DFT results

formula  symmetry  functional  V/N [Å3/atom]
Zr3SnO8  R-3  PET-OMAD-S (machine-learned potential)  11.4